DFT results

| compound | space group | system | theory | remark | result |
|---|---|---|---|---|---|
| a shorted capacitor of polar (Pca21) HfO2 (001) between N-ended VN(111) electrodes | - | 8 cation planes thick, rock-salt VN strained to fit the film, abrupt single-domain model, polarization counted from cubic fluorite | LDA on r²SCAN+rVV10 geometries | the same calculation in HSE06 missed its lab check; an electrode reconstructed | hole barrier (interface that the polarization points toward) 0.49 eV |
| gallium phosphide (GaP) | F$\bar{4}$3m | As on Ga's site at the P core of the 90° Shockley partial, Burgers vector 1/6⟨112⟩, line along ⟨110⟩, glide plane (111), core structure: glide set, with the double-period reconstruction, one defect per 15.4 Å of line | dielectric-dependent r²SCAN hybrid on r²SCAN geometries | the same calculation in r2SCAN missed its lab check in Si; includes the potential of a charged line, which depends on the cell | binding energy to the dislocation (positive if they attract, Fermi level at mid-gap, charge -2 at the core and +1 in the bulk) 1.75 eV |